DFT results

Compound, Space group, Case, Functional, Remark, Result
TaCoAl2, "P4/mmm, tetragonal", -, rev-vdW-DF2, -, electronic DOS in a window of about ±0.4 eV centered on the Fermi energy 0.458 states/eV per atom
Ti4N3, "R-3m, rhombohedral", -, r2SCAN meta-GGA, "doubtful: the average over energy may be far from the value at the Fermi level itself, and can even change the other way", electronic DOS in a window of about ±0.4 eV centered on the Fermi energy 0.451 states/eV per atom
Y25Sb5Se18Cl2, "P1, triclinic", dopants on mutually distant sites, DFT-LDA, -, electronic DOS in a window of about ±0.4 eV centered on the Fermi energy 0.500 states/eV per atom
MnAsS4, -, "Sn substituting for As in a sheet, 1 in every 6 substituted", BEEF-vdW, -, electronic DOS in a window of about ±0.4 eV centered on the Fermi energy 0.235 states/eV per atom; spin polarisation near the Fermi level -33.06 %; cell spin magnetic moment 13.43 μ_B; largest on-site spin moment 2.626 μ_B